Computed values

GeSi2C2 (No. 44) by rev-vdW-DF2 -> lattice constant a 2.938 Å, b lattice parameter 2.939 Å, unit-cell edge length c 31.39 Å, D_calc 3.746 g/cm3, mean NN distance 1.929 Å
β-GaN by DFT (PBE) -> D_calc 5.912 g/cm3, mean NN distance 1.969 Å, lattice constant a 4.548 Å, average N-site bond length (4 nearest neighbors) 1.969 Å [experiment: density = 6.095 g/cm³ (zincblende), a = 4.52 Å (3C, 298 K)]
inverse perovskite Ti3AlN, at 6 GPa by DFT (PBEsol) -> lowest Γ-point phonon frequency excluding acoustic modes (imaginary reported as negative) 129.4 1/cm
Sc2GeSiO7 (No. 8), +3% shear strain between [010] and [001] by DFT (PBE) -> ΔE vs. the undeformed cell 2.606 meV/atom, stress in shear 2.228 GPa